Computed values

Within HSE06, Ti6AlSn (P-6m2) (1 + 1 superlattice) is found to have a mean atomic volume of 17.1 A^3/atom. trigonal ZnHg₅SeSTe₄ (P3m1) (superlattice with a 1 + 1 repeat) was studied in PBEsol, where its E_f equals -0.19 eV/atom. An isolated sheet of nickel dioxide (bilayer, 0° twist, O over deeper-lying O) was studied in rVV10, where its ionization potential equals 8.12 eV. trigonal PtPdTe₂ (P3̄m1) (superlattice with a 3 + 3 repeat) was studied in r2SCAN, where its crystallographic density D_x equals 10.59 g cm⁻³, its avg. NN distance r_NN equals 2.805 Å, its unit-cell edge length a equals 4.201 Å, its lattice parameter c equals 17.14 Å, its average distance from Pt to its 8 nearest neighbors equals 2.820 Å and its average distance from Pd to its 8 nearest neighbors equals 2.831 Å.